{"formula": "(111) face of bare nickel", "case": "ordered monolayer of the alcohol C8H18O (R-OH → RO* + ½ H2, R = octyl), areal density 3.85 nm⁻², 1-molecule supercell", "xc": "BEEF-vdW on rev-vdW-DF2 geometries", "remark": "not checked against measurements; uncertain by about 0.2 μB", "adsorption-induced change in the spin magnetic moment of the ferromagnetic slab [μB per molecule]": 0.1}